Calculated properties

MnPdAl2 (P4/mmm, #123), neutral Al_Mn defect, vs. pure elements, 32 atoms/cell by PBEsol → formation energy 0.7 eV
TiTaSb (I4/mmm), (001) surface, 14.3 Å film by r²SCAN+SOC → work function Φ 3.5 eV
Hf3Pd4Ge2Si2 (C2/m, #12), neutral O_i defect, supercell size: 33 atoms by r²SCAN → density of electronic states g(E) within roughly 0.4 eV on either side of the Fermi level 0.305 states/eV per atom
CsAlTe2(100) slab (I4/mcm, #140), slab thickness = 13.5 Å by PBEsol → ionization energy 5.2 eV
Ba2Sr2S3O (I4/mmm) by DSH → computed E_gap 4.1 eV
Sr2Pt4Ga3Sn (P-4m2), Pb substituting for Sn, 1 in 4 by HSE06 → density of electronic states g(E) within roughly 0.4 eV on either side of the Fermi level 0.395 states/eV per atom
Hf3Zr2C2N3(110) slab (I4mm, #107), slab thickness = 6.8 Å by PBEsol → γ_surf 1.7 J/m²
anatase titanium dioxide(101) slab, slab thickness = 10.5 Å by Buckingham (force field) → γ_surf 1.4 J/m²; vs expt.: TiO2 (anatase, I41/amd): mean surface energy 0.74 J/m² (anhydrous surface)
Cs4RhO4 (C2/m, #12) by HISS → computed E_gap 3.0 eV
Hg2AlGa3Se4Te4 (C2) by PBEsol → atomic volume 29 Å³/atom
CaGeSeO6(11-20) slab (P312, #149), slab thickness = 7.3 Å by HSE06 → ionization energy 8.3 eV
AgCu2PS4 (Pmn21, #31) by r²SCAN+rVV10 → computed largest E_g near the Fermi energy 1.541 eV, computed occupied-unoccupied gap 1.541 eV